DFT results

r2SCAN meta-GGA gives Fe1 Ge1 Ni6 [P4/mmm, #123] a stiffness coefficient c11 of 303 GPa, a stiffness coefficient c12 of 167 GPa, a stiffness coefficient c13 of 165 GPa, a stiffness coefficient c33 of 293 GPa, a stiffness coefficient c44 of 129 GPa and a stiffness coefficient c66 of 130 GPa.
r2SCAN+rVV10 predicts that Ca1 Cl6 Rb1 Sc1 [P-31c, #163] has an electron band mass of 44.00 m₀.
r2SCAN+U predicts that Co1 K2 O8 Si3 [P1, #1] has an electron effective mass for density of states calculations of 0.31 m₀, an effective DOS Nc (T = 300 K) of 4.3e+18 cm^-3, an energy of the next same-spin conduction band above the lowest conduction band of 2.96 eV, a separation between the spin-up and spin-down conduction band minima of 0.11 eV, a hole effective mass mh* of 47 m₀ and a density of states effective mass of holes of 14 m₀.
r2SCAN meta-GGA predicts that Ba2YNbO6 [Fm-3m] has an electric field gradient Vzz at Ba of 0.00 ×10²¹ V/m², an electric field gradient Vzz at Y of 0.00 ×10²¹ V/m², an electric field gradient Vzz at Nb of 0.00 ×10²¹ V/m², an electric field gradient Vzz at O of -1.18 ×10²¹ V/m², an asymmetry parameter of the electric field gradient at O of 0.00 and an unsigned quadrupole coupling constant (QCC) of O of 0.732 MHz.